Computed values

compound, space group, case, theory, remark, result
RuSi, Pm-3m, "Li migration by the vacancy mechanism, on Si's site, paired with a vacancy of Si", r2SCAN, not checked against measurements; activation energies built on it missed their lab check, "activation energy for migration in three dimensions 2.28 eV; maximum saddle-point energy of the dopant-moving jumps, with the lowest dopant–vacancy pair as zero 2.28 eV"
HfN, Fm-3m, "Cd migration by the vacancy mechanism, on N's site, paired with a vacancy of N", RPBE on r2SCAN geometries, not checked against measurements; activation energies built on it missed their lab check, "activation energy for migration in three dimensions 2.90 eV; maximum saddle-point energy of the dopant-moving jumps, with the lowest dopant–vacancy pair as zero 2.65 eV"
interstitial B transport along the Σ3 (112)[1-10] symmetric tilt grain boundary of CsCl-prototype NiAl, -, -, RPBE, not checked against measurements, "E_m along [1-10] 1.30 eV; E_m along [11-1] 1.59 eV; lowest-direction migration energy relative to bulk 1.13 eV; migration barrier in the easiest direction minus the bulk's, plus the segregation energy -0.48 eV"
vanadium(III) nitride, #187, "Ge diffusion via vacancies, on N's site, paired with a vacancy of N", RPBE on r2SCAN geometries, not checked against measurements; a structure wasn't relaxed in its final electronic state; activation energies built on it missed their lab check, "in-plane migration barrier, (001) plane 3.42 eV; E_m (3D), upper bound 4.22 eV; maximum saddle-point energy of the dopant-moving jumps, with the lowest dopant–vacancy pair as zero 2.23 eV"
RhSi, Pnma, "V migration by the vacancy mechanism, on Rh's site, paired with a vacancy of Rh, axes b < a < c", RPBE on r2SCAN geometries, not checked against measurements; an upper bound; activation energies built on it missed their lab check, "E_m along [010] 2.69 eV; in-plane (001) migration barrier, upper bound 2.76 eV; E_m (3D), upper bound 3.15 eV; maximum saddle-point energy of the dopant-moving jumps, with the lowest dopant–vacancy pair as zero 1.95 eV"
molybdenum hemicarbide, #60, "Au diffusion via vacancies, on Mo's site, paired with a vacancy of Mo, axes a < c < b", r2SCAN, not checked against measurements; activation energies built on it missed their lab check, "E_m along [001] 2.90 eV; E_m (3D), upper bound 3.04 eV; maximum saddle-point energy of the dopant-moving jumps, with the lowest dopant–vacancy pair as zero 2.49 eV"
diffusion of the interstitial H along the coincidence interface of tetragonal WSi2(110) with Ta-terminated WC-type TaN(0001), -, "matched at 4:9 surface cells, rotated by 0.2°, TaN strained by 3.1% and 2.3%", r2SCAN, this method missed its lab check; an idealized interface, "E_m along [-111] 0.74 eV; migration energy barrier for the in-plane direction perpendicular to [-111] 0.74 eV; lowest-direction migration energy relative to bulk 0.43 eV; migration barrier in the easiest direction minus the bulk's, plus the segregation energy -1.00 eV"
cubic yttrium sesquioxide, -, "As interstitial migration, path: the lowest for long-range travel, charge +3", HSE06, not checked against measurements, "migration barrier 2.11 eV; pressure derivative of the migration barrier, dE_m/dP 6.4 Å3; strain derivative of the migration barrier for biaxial strain in the (001) plane (tensile positive), minimum over orientations -149 meV/%; strain derivative of the migration barrier for biaxial strain in the (001) plane (tensile positive), maximum over orientations -16 meV/%; minimum strain derivative of the migration barrier over orientations, uniaxial stress along [110] (tensile strain positive) -107 meV/%; max. dE_m/dε over orientations (uniaxial stress ∥ [110], tensile ε > 0) 51 meV/%"